Calculated properties

Q: What does r2SCAN+rVV10 give for Sn(NMe2)4 adsorbed on bare hexagonal La2O3(0001) (molecular adsorption, coverage 0.83 nm⁻²) (remark: not checked against measurements)?
A: The adsorption energy (negative if bound) is -2.39 eV.